## cubic Mo<sub>3</sub>Al intermetallic [Pm-3n, No. 223], vacancy-assisted Cd migration, substitutional on the Mo site, paired with V_Mo
RPBE on r²SCAN geometries results
remark: the same calculation in r2SCAN missed its lab check; an upper bound
E<sub>a</sub> for diffusion at constant c<sub>v</sub>: 2.22 eV

## amorphous HfO<sub>2</sub> surface with F at an areal density of 6.7 atoms/nm², surface Hf atom (bonded to 5 F and O, and to Cl of the adsorbate; 1.7 Å below the adsorbate-free surface's top heavy atom) beside reacted SiCl4 (split into Cl3Si (on O) and Cl (on Hf)), surface concentration Γ = 0.84 nm⁻²
HSE06 ΔSCF on r²SCAN+rVV10 geometries results
remark: its lab check passed, but had no case like this; one small patch, and a learned potential made the glass; the surface is metastable, as it has a lower form; its calibration, in a metal, may not carry over; other products may be lower; less sure for a transition metal in a compound
BE(Hf 4f7/2) relative to E<sub>vac</sub> of the surface prior to adsorption (single-line experimental calibration): 23.09 eV

## cubic AuAl<sub>2</sub> intermetallic [Fm-3m, No. 225], Pt<sub>Al</sub> center
r2SCAN results
remark: not checked against measurements
solution energy of Pt relative to bulk Pt and bulk Al: 0.65 eV

## Mn/Pt(111) (single adatom, B step, triangular microfacet)
transition-state theory on r²SCAN+rVV10 with PBEsol's prefactor results
remark: this method missed its lab check on barriers; the slab's magnetism may be an artefact
hopping rate per path for step descent at 25 °C: 16000 s⁻¹
hopping rate per path for step descent at 100 °C: 720000 s⁻¹
hopping rate per path for step descent at 250 °C: 5.4e+07 s⁻¹
hopping rate per path for step descent at 400 °C: 6e+08 s⁻¹

## beta-Ga<sub>2</sub>O<sub>3</sub> [C2/m, No. 12], Sb<sub>Ga</sub> center, charge +1, spin 1/2, on the Ga site with 6 O at a mean 2.00 Å, about Cs symmetry, nucleus: O with 3 Ga at 1.89 to 2.12 Å and 1 Sb at 2.17 Å, 2.17 Å from the atom with the most spin, mean of 2 alike
DD-PBE0 on HSE06 geometries results
remark: this charge is never the stable one
¹⁷O isotropic hyperfine coupling constant: -99.3 MHz
uniaxial hyperfine constant b of the oxygen-17 nucleus (A∥ = a + 2b): -14.3 MHz
¹⁷O quadrupole coupling constant: -2.17 MHz
Voronoi spin population of the atom: 0.091 electrons

## AlN(0001), with OH on three in four of the top Al atoms and H2O on the rest, after adsorbing 2.0 HF per nm², 1.00 nm² cell
RPBE//r²SCAN+rVV10 results
remark: a rebuilt layer, which a real surface needn't reach; the polar slab has an unscreened field; the starting surface has a lower form
change in vacuum level on surface modification, aligned to the potential in the slab interior: 0.86 eV

## layered hexagonal (held flat) Al0.67Sc0.33N with C on 4.17% of the anion sites and O on 4.17% of the anion sites, zero stress, one Al<sub>32</sub>Sc<sub>16</sub>C<sub>2</sub>N<sub>44</sub>O<sub>2</sub> special quasirandom structure (SQS)
HSE06 on r²SCAN+rVV10 geometries results
remark: not checked against measurements
VBM position with the wurtzite VBM as zero, anion-aligned: 0.92 eV
ΔE<sub>c</sub> relative to wurtzite (anion-aligned): -0.41 eV

## Si(OSiH<sub>3</sub>)(OH)<sub>2</sub>-CH<sub>3</sub> + H<sub>2</sub>SO<sub>5</sub> reaction in water (Si–C bond oxidation, low-k OSG cluster model), stepwise oxidation by 1 molar preassociated etchant with 3 added explicit waters
ωB97M-V/SMD//B3LYP-D4 results
remark: this method missed its lab check; probably too high, as this functional overestimates saddles with a long O-O bond
largest free energy barrier at 25 °C measured from the reactants or any preceding minimum: 156.9 kJ mol⁻¹
lg(k/s⁻¹) per bond from Eyring theory at 25 °C and c(preassociated etchant) = 1 mol/L: -14.7

## A-type La<sub>2</sub>O<sub>3</sub>, N<sub>O</sub>-Hf<sub>La</sub> associate, charge -2, at a 4-fold site of O, C1 but nearly Cs symmetry, local vibrational mode: the 2nd highest of 2, mainly a stretch of Hf-N
RPBE at r²SCAN's lattice results
remark: its lab check passed, but had no case like this; may lie within the host's longitudinal optical band
wave number within the harmonic approximation: 553 1/cm

## the gas-phase dissociation Mo(vtms)(CO)4⁺ → Mo(CO)4 + SiMe3(vinyl)⁺, vtms: vinyltrimethylsilane
ωB97M-V//ωB97X-D3(BJ) results
remark: not checked against measurements; far from the other functionals; a structure keeps a stray imaginary mode
reaction energy for dissociation at 0 K: 3.61 eV

## hexagonal niobium nitride NbN [P-6m2, No. 187], Cl<sub>i</sub> center, lowest-energy site, Cl kicks out N and occupies its site, Cl coordinated by 6 Nb and 9 N, host N displaced off-lattice, Cl referenced to gas-phase Cl<sub>2</sub>
RPBE on rescaled r²SCAN geometries results
remark: not checked against measurements; the small cell strains the interstitial, raising its energy
solution energy E<sub>sol</sub> excluding zero-point energy: 8.05 eV
zero-point-corrected dissolution energy (zero-point term from r²SCAN): 8.11 eV

## reaction Rh(C2H4)2(acac)* → Rh(C2H4)(acac)* + C2H4* on Rh(211) precovered with 11.2 H per nm², 1.78 nm² cell, acac: acetylacetonate
harmonic transition-state theory on r²SCAN+rVV10//rev-vdW-DF2 results
remark: the same calculation in rev-vdW-DF2 missed its lab check on clean surfaces' barriers; DFT didn't follow the whole path; the slab's lower magnetic state isn't used; may be too fast, as any rise to the separated fragments isn't counted
log10 k<sub>f</sub>(200 °C) in s⁻¹: 10.8
log10 k<sub>f</sub>(300 °C) in s⁻¹: 11.2
log10 k<sub>f</sub>(400 °C) in s⁻¹: 11.5
log10 of the reactive sticking probability at 300 °C, assuming no blocking by the layer: 0.0

## reaction Hf(NH2)Cp2Cl2* → HfCp2Cl2* + NH2* on Hf/N-terminated HfN(100)
rev-vdW-DF2 results
remark: this method missed its lab check; an adsorbate's ring lies on the surface, and has nearly left its metal
E<sub>TS</sub> − E<sub>IS</sub>, with the adsorbed reactant as initial state: 1.30 eV

## Mo(110), with half a layer of O in threefold hollows (2×1), surface Mo atom (bonded to O and 10 Mo, and to O of the adsorbate; 1.2 Å below the adsorbate-free surface's top heavy atom; one of 2 alike) beside intact adsorbed MoOCl4, coverage 0.89 per nm²
RPBE ΔSCF on r²SCAN+rVV10 geometries results
remark: its lab check passed, but had no case like this; partly dissociated, with a bond stretched by over 18%; at best metastable, as a reacted form is lower
E<sub>B</sub>(Mo 3d5/2) (E<sub>F</sub> = 0, calibrated to one experimental line): 228.14 eV
Mo 3d5/2 core-level shift with respect to the substrate line: 0.25 eV

## reactant complex of the gas-phase oxidative addition Ru(dmbd)(CO)2 + PH3 → RuH(dmbd)(PH2)(CO)2, singlet; dmbd: 2,3-dimethylbutadiene
r²SCAN-D4//ωB97X-D3(BJ) results
remark: not checked against measurements
H − H(separated reactants) at 298 K: -157.7 kJ mol⁻¹

## surface reaction Ir(CH<sub>2</sub>CHCH<sub>2</sub>)(CO)<sub>3</sub>(ads) + H(ads) → Ir(CO)<sub>3</sub>(ads) + CH<sub>3</sub>CHCH<sub>2</sub>(ads) on Ir(100)
r²SCAN+rVV10//rev-vdW-DF2 results
remark: this method puts whole depositions too far uphill
energy change of the surface reaction, each species adsorbed on its own: 0.15 eV